At the level of a mean-field microkinetic model on optB88-vdW//rev-vdW-DF2 (worse than guessing on published processes), thermal ALD of Mo on Mo(111) from MoCl5, then Si2H6 (doses: 10 Pa for 2 s then 100 Pa for 10 s, with 5 s purges) (remark: this model missed its lab check; some by-products' volatility is assumed; etching; that may be false, as this functional puts deposition too far uphill) shows a net per-cycle Mo growth at 100 °C of -0.73 atoms/nm², a net per-cycle Mo growth at 200 °C of -0.75 atoms/nm², a net per-cycle Mo growth at 300 °C of -0.91 atoms/nm² and a net per-cycle Mo growth at 400 °C of -1.4 atoms/nm². According to a mean-field microkinetic model on optB88-vdW//rev-vdW-DF2 (worse than guessing on published processes), thermal ALD of MoSi2 on Mo/Si-terminated tetragonal MoSi2(110) from MoBr4, then Si3H8 (doses: 10 Pa for 2 s then 100 Pa for 10 s, with 5 s purges) (remark: this model missed its lab check; growth from the precursor alone may be false; self-limited growth; the amount may depend on the film's assumed reach; the outcome rests on a by-product's vapour pressure, which is very unsure) has a net per-cycle Mo growth at 400 °C of 20 atoms/nm² and a net per-cycle Si growth at 400 °C of 40 atoms/nm². At the level of a mean-field microkinetic model on rev-vdW-DF2 (worse than guessing on published processes), thermal ALD of Mo5Si3 on Si-terminated Mo5Si3(110) using Mo(CO)6 and then SiH2I2 (doses: 10 Pa for 2 s then 100 Pa for 10 s, with 5 s purges) (remark: this model missed its lab check; growth from the precursor alone may be false; the model has no sink for the precursor's carbon, so any that stays limits growth; some by-products' volatility is assumed; no growth of Mo5Si3, with solid SiC favoured; that may be false, as this functional puts deposition too far uphill) shows a net per-cycle Mo growth at 100 °C of 0.00 atoms/nm², a net per-cycle Si growth at 100 °C of 0.00 atoms/nm², a net per-cycle Mo growth at 200 °C of 0.00 atoms/nm² and a net per-cycle Si growth at 200 °C of 0.00 atoms/nm².